{"formula": "AlSr2Zn2", "sg": "Immm", "xc": "r2SCAN meta-GGA", "occupation n_3d per Zn atom": 10, "centroid of the occupied Zn 3d PDOS (E_F = 0) [eV]": -7.43, "occupation n_3p per Al atom": 3.6, "centroid of the occupied Al 3p PDOS (E_F = 0) [eV]": -1.92}
{"formula": "AlLa4OSn", "sg": "Cmcm", "xc": "r2SCAN meta-GGA", "occupation n_5s per Sn atom": 1.4, "centroid of the occupied Sn 5s PDOS (E_F = 0) [eV]": -7.01, "occupation n_5p per Sn atom": 3.1, "centroid of the occupied Sn 5p PDOS (E_F = 0) [eV]": -1.62, "occupation n_2p per O atom": 4.7, "centroid of the occupied O 2p PDOS (E_F = 0) [eV]": -5.28}
{"formula": "Bi3CuZr5", "sg": "P6_3/mcm", "xc": "r2SCAN meta-GGA", "occupation n_6p per Bi atom": 3.5, "centroid of the occupied Bi 6p PDOS (E_F = 0) [eV]": -3.63}
{"formula": "MgHfPd2Bi2", "sg": "I-42d", "xc": "r2SCAN meta-GGA", "occupation n_5d per Hf atom": 2.8, "centroid of the occupied Hf 5d PDOS (E_F = 0) [eV]": -2.97, "occupation n_4d per Pd atom": 9.3, "centroid of the occupied Pd 4d PDOS (E_F = 0) [eV]": -4.23, "occupation n_6s per Bi atom": 1.7, "centroid of the occupied Bi 6s PDOS (E_F = 0) [eV]": -11.83}
{"formula": "MnP4O12", "sg": "Pbcn", "xc": "r2SCAN+U", "occupation n_3d per Mn atom": 4.7, "mean energy of the filled manganese 3d states measured from the valence band edge [eV]": -4.50, "occupation n_3p per P atom": 1.1, "mean energy of the filled phosphorus 3p states measured from the valence band edge [eV]": -5.92, "occupation n_2p per O atom": 5.0, "mean energy of the filled oxygen 2p states measured from the valence band edge [eV]": -3.26}
{"formula": "ClH3O4S", "sg": "Pnma", "xc": "r2SCAN+rVV10", "occupation n_1s per H atom": 0.4, "mean energy of the filled hydrogen 1s states measured from the valence band edge [eV]": -8.27, "occupation n_3p per S atom": 1.4, "mean energy of the filled sulfur 3p states measured from the valence band edge [eV]": -5.87, "occupation n_3p per Cl atom": 5.2, "mean energy of the filled chlorine 3p states measured from the valence band edge [eV]": -1.35}
{"formula": "CoHfRh2", "sg": "P4/mmm", "xc": "r2SCAN meta-GGA", "occupation n_5d per Hf atom": 3.0, "centroid of the occupied Hf 5d PDOS (E_F = 0) [eV]": -3.03, "occupation n_3d per Co atom": 7.5, "centroid of the occupied Co 3d PDOS (E_F = 0) [eV]": -2.64, "occupation n_4d per Rh atom": 8.4, "centroid of the occupied Rh 4d PDOS (E_F = 0) [eV]": -2.67}
{"formula": "PtZnGa", "sg": "P42/mmc", "xc": "r2SCAN meta-GGA", "occupation n_4p per Ga atom": 2.3, "centroid of the occupied Ga 4p PDOS (E_F = 0) [eV]": -3.81}
{"formula": "OSeZr", "sg": "P2_13", "xc": "r2SCAN meta-GGA", "occupation n_4d per Zr atom": 2.0, "mean energy of the filled zirconium 4d states measured from the valence band edge [eV]": -3.60, "occupation n_2p per O atom": 4.9, "mean energy of the filled oxygen 2p states measured from the valence band edge [eV]": -4.21, "occupation n_4p per Se atom": 4.6, "mean energy of the filled selenium 4p states measured from the valence band edge [eV]": -1.94}
{"formula": "C12H12N2O5", "sg": "P-1", "xc": "r2SCAN+rVV10", "occupation n_2p per C atom": 2.7, "mean energy of the filled carbon 2p states measured from the valence band edge [eV]": -4.84, "occupation n_1s per H atom": 0.7, "mean energy of the filled hydrogen 1s states measured from the valence band edge [eV]": -5.14, "occupation n_2p per O atom": 4.4, "mean energy of the filled oxygen 2p states measured from the valence band edge [eV]": -3.33}
{"formula": "C36H30Br2MnO2P2", "sg": "P1", "xc": "r2SCAN+rVV10", "occupation n_3p per P atom": 1.8, "mean energy of the filled phosphorus 3p states measured from the valence band edge [eV]": -6.29, "occupation n_2p per O atom": 5.0, "mean energy of the filled oxygen 2p states measured from the valence band edge [eV]": -4.17, "occupation n_4p per Br atom": 5.7, "mean energy of the filled bromine 4p states measured from the valence band edge [eV]": -1.47}
{"formula": "Ga3Pt4SiY2", "sg": "P-4m2", "xc": "r2SCAN meta-GGA", "occupation n_4p per Ga atom": 2.3, "centroid of the occupied Ga 4p PDOS (E_F = 0) [eV]": -3.71, "occupation n_3p per Si atom": 2.8, "centroid of the occupied Si 3p PDOS (E_F = 0) [eV]": -4.09}
{"formula": "BiCl6NiRb", "sg": "P312", "xc": "r2SCAN+U+rVV10", "occupation n_4p per Rb atom": 6.0, "mean energy of the filled rubidium 4p states measured from the valence band edge [eV]": -8.78, "occupation n_6s per Bi atom": 2.0, "mean energy of the filled bismuth 6s states measured from the valence band edge [eV]": -8.68, "occupation n_6p per Bi atom": 1.8, "occupation n_3d per Ni atom": 8.2}
{"formula": "C30H28B2N2O4", "sg": "P-1", "xc": "r2SCAN+rVV10", "occupation n_2p per O atom": 4.7, "mean energy of the filled oxygen 2p states measured from the valence band edge [eV]": -3.90, "occupation n_2p per N atom": 3.5, "mean energy of the filled nitrogen 2p states measured from the valence band edge [eV]": -5.69}
{"formula": "CdH4N12P6", "sg": "Cmce", "xc": "r2SCAN meta-GGA", "occupation n_4d per Cd atom": 10, "mean energy of the filled cadmium 4d states measured from the valence band edge [eV]": -6.35, "occupation n_3p per P atom": 1.5, "mean energy of the filled phosphorus 3p states measured from the valence band edge [eV]": -6.79, "occupation n_2p per N atom": 4.4, "mean energy of the filled nitrogen 2p states measured from the valence band edge [eV]": -3.69}
{"formula": "CuNd3S7Sn", "sg": "P6_3", "xc": "r2SCAN meta-GGA", "occupation n_3p per S atom": 4.7, "mean energy of the filled sulfur 3p states measured from the valence band edge [eV]": -2.51}
{"formula": "BaGe6Rh3", "sg": "Cmcm", "xc": "r2SCAN meta-GGA", "occupation n_5p per Ba atom": 5.9, "centroid of the occupied Ba 5p PDOS (E_F = 0) [eV]": -13.65, "occupation n_4d per Rh atom": 8.4, "centroid of the occupied Rh 4d PDOS (E_F = 0) [eV]": -3.34, "occupation n_4s per Ge atom": 1.5, "centroid of the occupied Ge 4s PDOS (E_F = 0) [eV]": -8.65}
{"formula": "spiroffite (Mn2O8Te3)", "xc": "r2SCAN+U", "occupation n_3d per Mn atom": 5.2, "mean energy of the filled manganese 3d states measured from the valence band edge [eV]": -2.16, "occupation n_5s per Te atom": 1.4, "mean energy of the filled tellurium 5s states measured from the valence band edge [eV]": -9.19, "occupation n_5p per Te atom": 1.9, "mean energy of the filled tellurium 5p states measured from the valence band edge [eV]": -5.07}
{"formula": "Al2Au4ScZn", "sg": "R-3m", "xc": "r2SCAN meta-GGA", "occupation n_3p per Al atom": 2.7, "centroid of the occupied Al 3p PDOS (E_F = 0) [eV]": -4.03}
{"formula": "CrF6FeRb", "sg": "C2", "xc": "r2SCAN+U", "occupation n_4p per Rb atom": 6.0, "mean energy of the filled rubidium 4p states measured from the valence band edge [eV]": -9.80, "occupation n_3d per Fe atom": 6.1, "mean energy of the filled iron 3d states measured from the valence band edge [eV]": -3.30, "occupation n_3d per Cr atom": 3.9, "mean energy of the filled chromium 3d states measured from the valence band edge [eV]": -3.46}
{"formula": "CsNO3Os", "sg": "Pnma", "xc": "r2SCAN meta-GGA", "occupation n_2p per N atom": 3.6, "mean energy of the filled nitrogen 2p states measured from the valence band edge [eV]": -1.37}
{"formula": "O2SbY2", "sg": "I4/mmm", "xc": "r2SCAN meta-GGA", "occupation n_2p per O atom": 4.9, "centroid of the occupied O 2p PDOS (E_F = 0) [eV]": -4.47}
{"formula": "AgGa2Zn5", "sg": "I4/mmm", "xc": "r2SCAN meta-GGA", "occupation n_4p per Ga atom": 2.9, "centroid of the occupied Ga 4p PDOS (E_F = 0) [eV]": -4.33}
{"formula": "Ge2La4Te", "sg": "I-42d", "xc": "r2SCAN meta-GGA", "occupation n_5d per La atom": 2.1, "centroid of the occupied La 5d PDOS (E_F = 0) [eV]": -2.05, "occupation n_4f per La atom": 0.1, "centroid of the occupied La 4f PDOS (E_F = 0) [eV]": -1.48, "occupation n_4s per Ge atom": 1.4, "centroid of the occupied Ge 4s PDOS (E_F = 0) [eV]": -7.83}
{"formula": "Ga2LaNi2", "sg": "P4/nmm", "xc": "r2SCAN meta-GGA", "occupation n_4s per Ga atom": 1.2, "centroid of the occupied Ga 4s PDOS (E_F = 0) [eV]": -6.61, "occupation n_4p per Ga atom": 2.3, "centroid of the occupied Ga 4p PDOS (E_F = 0) [eV]": -2.78}
{"formula": "Cl6H2Mn", "sg": "C2/c", "xc": "r2SCAN+U+rVV10", "occupation n_3d per Mn atom": 5.1, "mean energy of the filled manganese 3d states measured from the valence band edge [eV]": -4.08, "occupation n_1s per H atom": 0.4, "mean energy of the filled hydrogen 1s states measured from the valence band edge [eV]": -4.91, "occupation n_3p per Cl atom": 5.3, "mean energy of the filled chlorine 3p states measured from the valence band edge [eV]": -1.97}
{"formula": "CuGaO2", "sg": "I-42d", "xc": "r2SCAN meta-GGA", "occupation n_2p per O atom": 5.0, "centroid of the occupied O 2p PDOS (E_F = 0) [eV]": -5.59}
{"formula": "HfVFe4", "sg": "F-43m", "xc": "r2SCAN meta-GGA", "occupation n_5d per Hf atom": 3.2, "centroid of the occupied Hf 5d PDOS (E_F = 0) [eV]": -2.64, "occupation n_3d per V atom": 3.8, "centroid of the occupied V 3d PDOS (E_F = 0) [eV]": -2.13, "occupation n_3d per Fe atom": 6.8, "centroid of the occupied Fe 3d PDOS (E_F = 0) [eV]": -2.69}
{"formula": "Cr2W", "sg": "Fd-3m", "xc": "r2SCAN meta-GGA", "occupation n_5d per W atom": 4.9, "centroid of the occupied W 5d PDOS (E_F = 0) [eV]": -2.78, "occupation n_3d per Cr atom": 5.2, "centroid of the occupied Cr 3d PDOS (E_F = 0) [eV]": -2.34}
{"formula": "Cl2FGeTl", "sg": "P2_1/m", "xc": "r2SCAN+rVV10", "occupation n_4p per Ge atom": 1.2, "mean energy of the filled germanium 4p states measured from the valence band edge [eV]": -3.08, "occupation n_3p per Cl atom": 5.4, "mean energy of the filled chlorine 3p states measured from the valence band edge [eV]": -2.42, "occupation n_2p per F atom": 5.6, "mean energy of the filled fluorine 2p states measured from the valence band edge [eV]": -4.05}
{"formula": "Ag5Au6Sn", "sg": "Immm", "xc": "r2SCAN meta-GGA", "occupation n_4d per Ag atom": 9.9, "centroid of the occupied Ag 4d PDOS (E_F = 0) [eV]": -4.68, "occupation n_5d per Au atom": 9.8, "centroid of the occupied Au 5d PDOS (E_F = 0) [eV]": -4.45, "occupation n_5s per Sn atom": 1.7, "centroid of the occupied Sn 5s PDOS (E_F = 0) [eV]": -7.51}
{"formula": "BiPd6Y12", "sg": "Im-3", "xc": "r2SCAN meta-GGA", "occupation n_6p per Bi atom": 3.9, "centroid of the occupied Bi 6p PDOS (E_F = 0) [eV]": -3.10}